Relaxed structures from a DFT study of atomic H adsorbed on Al-terminated Al3Ti(110) precovered with 12.1 C per nm²

They can include metastable forms and reference structures, such as a clean host or a free molecule. Learned potentials proposed many of the starting structures, and made any amorphous part.

A slab (Al66C17HTi18), relaxed in rev-vdW-DF2 with the first 48 atoms held:
102
Lattice="10.842 0 0 -2.7105 12.9145 0 0 0 22.5" pbc="T T F"
Al 1.355 2.152 6
Al 4.066 2.152 6
Al 6.776 2.152 6
Al 9.487 2.152 6
Al -1.355 6.457 6
Al 1.355 6.457 6
Al 4.066 6.457 6
Al 6.776 6.457 6
Al -1.355 10.762 6
Al 1.355 10.762 6
Al 4.066 10.762 6
Al 6.776 10.762 6
Al 0 0 7.355
Ti 2.711 0 7.355
Al 5.421 0 7.355
Ti 8.132 0 7.355
Ti 0 4.305 7.355
Al 2.71 4.305 7.355
Ti 5.421 4.305 7.355
Al 8.132 4.305 7.355
Al 0 8.61 7.355
Ti 2.711 8.61 7.355
Al 5.421 8.61 7.355
Ti 8.131 8.61 7.355
Al 1.355 2.152 8.71
Al 4.066 2.152 8.71
Al 6.776 2.152 8.71
Al 9.487 2.152 8.71
Al -1.355 6.457 8.71
Al 1.355 6.457 8.71
Al 4.066 6.457 8.71
Al 6.776 6.457 8.71
Al -1.355 10.762 8.71
Al 1.355 10.762 8.71
Al 4.066 10.762 8.71
Al 6.776 10.762 8.71
Ti 0 0 10.066
Al 2.711 0 10.066
Ti 5.421 0 10.066
Al 8.132 0 10.066
Al 0 4.305 10.066
Ti 2.71 4.305 10.066
Al 5.421 4.305 10.066
Ti 8.132 4.305 10.066
Ti 0 8.61 10.066
Al 2.711 8.61 10.066
Ti 5.421 8.61 10.066
Al 8.131 8.61 10.066
Al 1.353 10.769 11.269
Al 6.755 2.116 11.363
Al 9.464 2.215 11.351
Al 6.637 6.435 11.441
Al 3.993 6.616 11.385
Al -1.339 10.633 11.373
Al 4.146 10.781 11.442
Al 6.843 10.849 11.397
Al 1.319 2.025 11.533
Al 4.016 2.073 11.477
Al 9.393 6.434 11.504
Al 1.272 6.451 11.481
C 9.429 4.307 11.613
Ti 7.956 8.507 12.563
Ti 8.306 0.222 12.742
Ti 5.604 4.173 12.716
Ti 2.619 8.962 12.828
Al 5.592 0.169 12.942
Al -0.198 8.521 12.871
Ti 0.237 12.662 12.924
Ti 0.142 4.031 13.033
C 1.703 11.358 13.148
Al 2.989 5.129 13.187
Al 5.285 8.343 13.168
C 7.127 11.965 13.186
C 6.908 2.685 13.376
Al 8.145 4.303 13.414
C 4.201 9.956 13.364
C 4.096 1.349 13.524
C 1.16 5.722 13.514
C 6.645 5.761 13.466
C 9.209 7.235 13.471
C 3.759 7.074 13.665
Al 0.412 0.264 13.845
C 0.902 2.178 13.785
Al 8.407 10.587 13.936
Al 2.778 2.616 14.157
C 6.931 9.134 14.244
Al 5.727 10.873 14.165
C 1.095 8.852 14.327
C -0.991 11.815 14.426
C 4.391 12.588 14.375
C 4.154 4.103 14.475
C 9.669 4.271 14.615
Al -0.532 6.075 14.583
Al 1.966 7.16 14.605
Al 3.117 11.108 14.569
Al 5.292 2.474 14.706
Al 5.013 5.898 14.738
Al 7.513 7.151 14.719
Al 0.566 10.678 14.73
Al 10.003 2.425 14.949
Al 7.546 1.483 15.092
H 1.974 11.064 15.851

A slab (Al66C17HTi18), relaxed in rev-vdW-DF2 with the first 48 atoms held:
102
Lattice="10.842 0 0 -2.7105 12.9145 0 0 0 22.5" pbc="T T F"
Al 1.355 2.152 6
Al 4.066 2.152 6
Al 6.776 2.152 6
Al 9.487 2.152 6
Al -1.355 6.457 6
Al 1.355 6.457 6
Al 4.066 6.457 6
Al 6.776 6.457 6
Al -1.355 10.762 6
Al 1.355 10.762 6
Al 4.066 10.762 6
Al 6.776 10.762 6
Al 0 0 7.355
Ti 2.711 0 7.355
Al 5.421 0 7.355
Ti 8.132 0 7.355
Ti 0 4.305 7.355
Al 2.71 4.305 7.355
Ti 5.421 4.305 7.355
Al 8.132 4.305 7.355
Al 0 8.61 7.355
Ti 2.711 8.61 7.355
Al 5.421 8.61 7.355
Ti 8.131 8.61 7.355
Al 1.355 2.152 8.71
Al 4.066 2.152 8.71
Al 6.776 2.152 8.71
Al 9.487 2.152 8.71
Al -1.355 6.457 8.71
Al 1.355 6.457 8.71
Al 4.066 6.457 8.71
Al 6.776 6.457 8.71
Al -1.355 10.762 8.71
Al 1.355 10.762 8.71
Al 4.066 10.762 8.71
Al 6.776 10.762 8.71
Ti 0 0 10.066
Al 2.711 0 10.066
Ti 5.421 0 10.066
Al 8.132 0 10.066
Al 0 4.305 10.066
Ti 2.71 4.305 10.066
Al 5.421 4.305 10.066
Ti 8.132 4.305 10.066
Ti 0 8.61 10.066
Al 2.711 8.61 10.066
Ti 5.421 8.61 10.066
Al 8.131 8.61 10.066
Al 1.277 10.612 11.213
Al 4.069 2.185 11.303
Al 6.858 2.191 11.305
Al 9.542 2.211 11.337
Al 1.304 6.418 11.448
Al 4.025 6.543 11.356
Al 6.87 10.88 11.438
Al 1.433 2.086 11.502
Al 6.663 6.411 11.467
Al 9.404 6.408 11.528
Al 4.063 10.85 11.499
C 9.444 4.304 11.609
Al -1.308 10.719 11.569
C 2.323 11.835 12.3
Ti 8.001 8.47 12.583
Ti 0.572 12.829 12.713
Ti 8.486 0.305 12.84
Ti 5.583 4.143 12.758
Al -0.125 8.423 12.841
Ti 2.783 8.7 12.799
Ti 0.175 4.043 13.013
Al 5.829 0.646 13.078
Al 5.36 8.291 13.233
Al 0.592 0.219 13.256
Al 3.006 5.146 13.263
C 4.243 9.899 13.306
C 7.153 11.925 13.328
C 6.853 2.579 13.398
Al 8.156 4.197 13.411
C 1.161 5.743 13.461
C 6.672 5.674 13.479
C 9.256 7.205 13.535
C 0.982 2.147 13.712
C 3.793 7.033 13.724
C -0.826 11.607 13.756
C 4.163 1.163 13.984
Al 8.362 10.552 14.023
C 1.254 8.939 14.146
Al 3.071 11.229 14.126
Al 2.835 2.54 14.173
Al 5.697 10.87 14.206
C 6.958 9.084 14.293
C 4.464 12.597 14.356
C 4.17 4.065 14.489
C 9.693 4.18 14.598
Al 10.046 2.281 14.733
Al -0.5 5.999 14.669
Al 7.542 7.08 14.734
Al 1.917 7.158 14.728
Al 0.53 10.605 14.684
Al 5.059 5.861 14.809
Al 5.336 2.522 14.955
Al 7.601 1.446 15.21
H 1.885 11.361 15.413

A slab (Al66C17HTi18), relaxed in rev-vdW-DF2 with the first 48 atoms held:
102
Lattice="10.842 0 0 -2.7105 12.9145 0 0 0 22.5" pbc="T T F"
Al 1.355 2.152 6
Al 4.066 2.152 6
Al 6.776 2.152 6
Al 9.487 2.152 6
Al -1.355 6.457 6
Al 1.355 6.457 6
Al 4.066 6.457 6
Al 6.776 6.457 6
Al -1.355 10.762 6
Al 1.355 10.762 6
Al 4.066 10.762 6
Al 6.776 10.762 6
Al 0 0 7.355
Ti 2.711 0 7.355
Al 5.421 0 7.355
Ti 8.132 0 7.355
Ti 0 4.305 7.355
Al 2.71 4.305 7.355
Ti 5.421 4.305 7.355
Al 8.132 4.305 7.355
Al 0 8.61 7.355
Ti 2.711 8.61 7.355
Al 5.421 8.61 7.355
Ti 8.131 8.61 7.355
Al 1.355 2.152 8.71
Al 4.066 2.152 8.71
Al 6.776 2.152 8.71
Al 9.487 2.152 8.71
Al -1.355 6.457 8.71
Al 1.355 6.457 8.71
Al 4.066 6.457 8.71
Al 6.776 6.457 8.71
Al -1.355 10.762 8.71
Al 1.355 10.762 8.71
Al 4.066 10.762 8.71
Al 6.776 10.762 8.71
Ti 0 0 10.066
Al 2.711 0 10.066
Ti 5.421 0 10.066
Al 8.132 0 10.066
Al 0 4.305 10.066
Ti 2.71 4.305 10.066
Al 5.421 4.305 10.066
Ti 8.132 4.305 10.066
Ti 0 8.61 10.066
Al 2.711 8.61 10.066
Ti 5.421 8.61 10.066
Al 8.131 8.61 10.066
Al 9.465 2.215 11.35
Al 1.352 10.769 11.269
Al 6.754 2.117 11.361
Al 6.636 6.434 11.443
Al 3.993 6.616 11.385
Al -1.34 10.634 11.372
Al 4.145 10.783 11.444
Al 6.842 10.85 11.398
Al 1.319 2.024 11.533
Al 4.016 2.073 11.477
Al 9.393 6.434 11.504
Al 1.272 6.451 11.48
C 9.43 4.306 11.614
Ti 7.956 8.506 12.562
Ti 8.305 0.227 12.744
Ti 5.606 4.17 12.716
Ti 2.618 8.962 12.829
Al 5.593 0.173 12.944
Al -0.199 8.522 12.87
Ti 0.237 12.663 12.923
Ti 0.142 4.031 13.034
C 1.703 11.361 13.148
Al 2.99 5.128 13.187
Al 5.285 8.345 13.167
C 7.125 11.968 13.184
C 6.91 2.682 13.376
Al 8.146 4.302 13.417
C 4.2 9.957 13.366
C 4.095 1.351 13.522
C 1.161 5.722 13.511
C 6.647 5.758 13.47
C 9.21 7.235 13.471
C 3.76 7.074 13.663
Al 0.412 0.265 13.845
C 0.902 2.179 13.785
Al 8.406 10.589 13.932
Al 2.778 2.616 14.159
C 6.93 9.136 14.243
Al 5.725 10.875 14.164
C 1.095 8.852 14.325
C -0.993 11.815 14.424
C 4.39 12.589 14.378
C 4.156 4.101 14.476
C 9.671 4.271 14.616
Al -0.531 6.076 14.583
Al 1.966 7.159 14.604
Al 3.114 11.11 14.569
Al 5.293 2.473 14.708
Al 5.012 5.897 14.736
Al 7.513 7.152 14.718
Al 0.564 10.678 14.727
Al 10.008 2.427 14.955
Al 7.549 1.484 15.096
H 1.974 11.065 15.851

A slab (Al66C17Ti18), relaxed in rev-vdW-DF2 with the first 48 atoms held:
101
Lattice="10.842 0 0 -2.7105 12.9145 0 0 0 22.5" pbc="T T F"
Al 1.355 2.152 6
Al 4.066 2.152 6
Al 6.776 2.152 6
Al 9.487 2.152 6
Al -1.355 6.457 6
Al 1.355 6.457 6
Al 4.066 6.457 6
Al 6.776 6.457 6
Al -1.355 10.762 6
Al 1.355 10.762 6
Al 4.066 10.762 6
Al 6.776 10.762 6
Al 0 0 7.355
Ti 2.711 0 7.355
Al 5.421 0 7.355
Ti 8.132 0 7.355
Ti 0 4.305 7.355
Al 2.71 4.305 7.355
Ti 5.421 4.305 7.355
Al 8.132 4.305 7.355
Al 0 8.61 7.355
Ti 2.711 8.61 7.355
Al 5.421 8.61 7.355
Ti 8.131 8.61 7.355
Al 1.355 2.152 8.71
Al 4.066 2.152 8.71
Al 6.776 2.152 8.71
Al 9.487 2.152 8.71
Al -1.355 6.457 8.71
Al 1.355 6.457 8.71
Al 4.066 6.457 8.71
Al 6.776 6.457 8.71
Al -1.355 10.762 8.71
Al 1.355 10.762 8.71
Al 4.066 10.762 8.71
Al 6.776 10.762 8.71
Ti 0 0 10.066
Al 2.711 0 10.066
Ti 5.421 0 10.066
Al 8.132 0 10.066
Al 0 4.305 10.066
Ti 2.71 4.305 10.066
Al 5.421 4.305 10.066
Ti 8.132 4.305 10.066
Ti 0 8.61 10.066
Al 2.711 8.61 10.066
Ti 5.421 8.61 10.066
Al 8.131 8.61 10.066
Al 9.471 2.218 11.346
Al 1.338 10.754 11.262
Al 6.758 2.116 11.362
Al 6.639 6.435 11.44
Al 3.995 6.618 11.385
Al -1.344 10.639 11.389
Al 4.141 10.785 11.443
Al 6.84 10.844 11.398
Al 1.329 2.033 11.524
Al 4.025 2.079 11.475
Al 9.397 6.436 11.507
Al 1.274 6.453 11.485
C 9.433 4.309 11.61
Ti 7.958 8.499 12.561
Ti 5.611 4.17 12.716
Ti 8.319 0.242 12.752
Ti 2.627 8.955 12.803
Al -0.197 8.531 12.885
Ti 0.253 12.686 12.89
Al 5.612 0.174 12.976
Ti 0.151 4.036 13.025
C 1.755 11.396 13.13
Al 2.994 5.124 13.183
Al 5.286 8.354 13.162
C 7.118 11.955 13.186
C 4.195 9.965 13.35
C 6.917 2.688 13.373
Al 8.152 4.304 13.412
C 4.111 1.366 13.519
C 1.169 5.72 13.519
C 6.654 5.76 13.465
C 9.217 7.237 13.479
C 3.769 7.073 13.645
Al 0.423 0.261 13.773
C 0.914 2.178 13.767
Al 8.392 10.581 13.936
Al 2.786 2.62 14.157
C 6.927 9.129 14.242
Al 5.711 10.874 14.164
C 1.123 8.86 14.315
C -0.975 11.801 14.336
C 4.394 12.599 14.355
C 4.161 4.11 14.479
C 9.679 4.265 14.609
Al -0.525 6.07 14.583
Al 1.982 7.165 14.591
Al 3.11 11.089 14.644
Al 5.3 2.483 14.716
Al 5.018 5.904 14.729
Al 7.514 7.152 14.718
Al 0.602 10.702 14.74
Al 10.014 2.412 14.923
Al 7.554 1.491 15.093
